DFT results

We ran HISS on tetragonal NiPdSn<sub>4</sub>(101) (space group P4/mmm, tetragonal) (slab thickness = 7.3 Å) (remark: doubtful) and found that its E<sub>vac</sub> − E<sub>F</sub> is 4.6 eV.
We ran HSE06 on the (101) surface of MgZr3Co2 (space group P4/mmm) (8.8 Å film) (remark: doubtful) and found that its E<sub>vac</sub> − E<sub>F</sub> is 3.8 eV.
When rhombohedral Sc<sub>2</sub>Zn<sub>2</sub>Zr<sub>3</sub>(11-20) (space group R3m, rhombohedral) (slab thickness = 4.8 Å) is calculated with r2SCAN, the E<sub>vac</sub> − E<sub>F</sub> is 3.6 eV.
We ran PBEsol on tetragonal BaFe<sub>2</sub>O<sub>6</sub>Sr<sub>2</sub>(101) (space group I4/mmm, tetragonal) (slab thickness = 7.6 Å) (remark: not the ground state) and found that its E<sub>vac</sub> − E<sub>F</sub> is 3.4 eV.
We ran HSEsol on orthorhombic InZn<sub>5</sub>Zr<sub>6</sub>(001) (space group Immm, orthorhombic) (slab thickness = 19.6 Å) and found that its E<sub>vac</sub> − E<sub>F</sub> is 4.1 eV.
When a (0001) film of V2Ru (about 13 Å thick ({111} on the underlying cubic axes), with Ta for the outermost V) is calculated with HSE06, the E<sub>vac</sub> − E<sub>F</sub> is 3.5 eV.
When a (0001)-oriented film of CoPd (thickness ≈ 8 Å, indexed as {111} in the underlying cubic cell, Ag substituted for the outermost Pd) is calculated with r2SCAN, the E<sub>vac</sub> − E<sub>F</sub> is 4.6 eV.
We ran r²SCAN+D3(BJ) on the (001) surface of Ca2AgN (space group Cmcm) (7.3 Å film) and found that its E<sub>vac</sub> − E<sub>F</sub> is 2.6 eV.
When tetragonal CoFe<sub>5</sub>Ni<sub>4</sub>(110) (space group P4/m, tetragonal) (slab thickness = 7.9 Å) is calculated with PBEsol, the E<sub>vac</sub> − E<sub>F</sub> is 4.3 eV.
When a (101)-oriented film of AuTa (slab thickness ca. 12 Å, Miller indices {111} referred to the underlying cubic lattice) is calculated with LDA, the E<sub>vac</sub> − E<sub>F</sub> is 5.1 eV.
When orthorhombic AlHfNTi<sub>2</sub>(110) (space group Cmcm, orthorhombic) (slab thickness = 11.9 Å) is calculated with r²SCAN+SOC, the E<sub>vac</sub> − E<sub>F</sub> is 3.4 eV.
We ran LDA on a (110) film of MoNi2Zn (about 7 Å thick) and found that its E<sub>vac</sub> − E<sub>F</sub> is 4.5 eV.
When tetragonal RhSrZn(100) (space group P4/nmm, tetragonal) (slab thickness = 4.5 Å) is calculated with r²SCAN+rVV10+SOC, the E<sub>vac</sub> − E<sub>F</sub> is 3.0 eV.
We ran LDA on rhombohedral CoCu<sub>3</sub>Pt<sub>3</sub>(11-20) (space group R3m, rhombohedral) (slab thickness = 4.0 Å) and found that its E<sub>vac</sub> − E<sub>F</sub> is 5.1 eV.
We ran HISS on hexagonal BPt<sub>2</sub>Yb(11-20) (space group P6<sub>2</sub>22, hexagonal) (slab thickness = 8.9 Å) and found that its E<sub>vac</sub> − E<sub>F</sub> is 4.0 eV.
We ran HSE06 on a (110)-oriented film of MgPd<sub>2</sub>Sc<sub>3</sub> (thickness ≈ 12 Å) and found that its E<sub>vac</sub> − E<sub>F</sub> is 3.6 eV.
We ran PBEsol on rhombohedral AlCaGa<sub>2</sub>Pd<sub>4</sub>(10-10) (space group R-3m, rhombohedral) (slab thickness = 6.2 Å) and found that its E<sub>vac</sub> − E<sub>F</sub> is 4.0 eV.
When monoclinic Br<sub>4</sub>Cl<sub>2</sub>RuTl<sub>2</sub>(110) (space group C2/m, monoclinic) (slab thickness = 11.3 Å) is calculated with PBEsol, the E<sub>vac</sub> − E<sub>F</sub> is 5.8 eV.
We ran PBEsol on monoclinic Ni<sub>3</sub>O<sub>6</sub>Tl(010) (space group C2/m, monoclinic) (slab thickness = 12.7 Å) (remark: doubtful) and found that its E<sub>vac</sub> − E<sub>F</sub> is 5.5 eV.
We ran r²SCAN+rVV10 on the (11-20) surface of ScAgGa (space group P63/mmc) (8.9 Å film) and found that its E<sub>vac</sub> − E<sub>F</sub> is 4.3 eV.
We ran LDA on monoclinic N<sub>2</sub>VZr<sub>2</sub>(110) (space group C2/m, monoclinic) (slab thickness = 8.2 Å) and found that its E<sub>vac</sub> − E<sub>F</sub> is 2.4 eV.
We ran optPBE-vdW on a (100) film of BaPdInSn2 (about 10 Å thick (on the ordered crystal's own axes), with Cd for the outermost In) and found that its E<sub>vac</sub> − E<sub>F</sub> is 3.8 eV.
When orthorhombic B<sub>4</sub>Co<sub>2</sub>Ta(010) (space group Immm, orthorhombic) (slab thickness = 7.8 Å) is calculated with HSE06, the E<sub>vac</sub> − E<sub>F</sub> is 4.9 eV.
We ran HSE06+D3(BJ) on a freestanding sheet of orthorhombic NbSSe<sub>3</sub>W (space group Pmn2<sub>1</sub>, orthorhombic) (layer count 2) (remark: doubtful) and found that its E<sub>vac</sub> − E<sub>F</sub> is 5.7 eV.